Crystal; Case; Functional; Remark; Energy above the polar Pca2_1 film [meV per formula unit]
polar orthorhombic (Pca21) ZrO2 with Ba on 6.25% of the cation sites and compensating vacancies on 3.12% of the O sites; clamped to the polar phase's (111) plane at +2% biaxial strain, in its own lowest orientation, one quasi-random Zr30Ba2O62 cell; HSE06 on r²SCAN+rVV10 geometries; "not checked against measurements; the polar phase is strongly distorted; the best-oriented polar phase is strongly distorted"; 0.0